Simulation summary

When a neutral vacancy on the Sn sublattice (VSn) in Sr$_{6}$SiSn$_{2}$ (P31m) (27-atom supercell, elemental reference states) is calculated with LAK (remark: doubtful: it includes the strain energy of another functional's geometry), the E$_{f}$ is 2.38 eV.